First-principles data

## melt-quenched amorphous InGaZnO4 (quench rate 3 K/ps), In atom (bonded to 5 O; to 4 O without the defect; 3.37 Å from the defect) at an O vacancy (charge +2; the missing O was bonded to 2 In and 1 Zn; nearest metals In at 2.2 Å, Zn at 2.5 Å, Ga at 2.9 Å, In at 3.4 Å and Zn at 3.5 Å)
LAK on r2SCAN geometries results
remark: such values missed their lab check, which had only other elements; a learned potential made the glass; the sign means little, as η is near 1
nuclear quadrupole interaction constant C_Q(¹¹⁵In): -299 MHz

## SiO2(101) surface (α-cristobalite) bearing 4.9 OH/nm² as single silanols, reaction O-Hf(NEtMe)3* + N2H4 → O-Hf(NEtMe)2(NHNH2)* + HNEtMe (co-reactant's ligand exchange; following O-H* + Hf(NEtMe)4 → O-Hf(NEtMe)3* + HNEtMe; the grafted Hf is bonded to one O and one OH of the surface), surface cell area 1.63 nm²
r2SCAN+rVV10 results
Bader net atomic charge on the reacting Hf atom, transition state: 2.56 e
Bader net atomic charge on the reacting H atom, transition state: 0.48 e